Calculated properties

(CH₃)₃CNH₂* → CH₃C(CH₂)(CH₃)NH₂* + H* step on ruthenium(0001) carrying 1.9 preadsorbed 1,3-cyclohexadiene (chd) molecules per nm², 1.59 nm² cell, chd: 1,3-cyclohexadiene by rev-vdW-DF2 (remark: this method missed its lab check on clean surfaces' barriers; any barrier to entering the layer is left out) -> energy of the transition state relative to the gas-phase reactant -0.47 eV
reaction Rh(EtCp)(chd)* → Rh(EtCp)* + chd* on Rh(111) precovered with 10.2 H per nm², 1.57 nm² cell, chd: 1,3-cyclohexadiene by RPBE//rev-vdW-DF2 (remark: DFT didn't follow the whole path) -> energy of the transition state relative to the gas-phase reactant 4.15 eV
elementary step HCOOH* → HCO* + OH* over Mo(110) in the presence of 10.7 preadsorbed CO species per nm², simulation cell of 1.12 nm² in the surface plane by RPBE//rev-vdW-DF2 (remark: the barrier may be too high, as the path starts above the reactants' lowest state; any barrier to entering the layer is left out) -> energy of the transition state relative to the gas-phase reactant 1.96 eV